* NaC in Immm: DFT (PBEsol) E − E(I41/acd) -0.130 meV per atom
* NaHSe in P2_1/m, +2.25% shear strain between [001] and [010]: r2SCAN meta-GGA computed minimum direct band gap 3.175 eV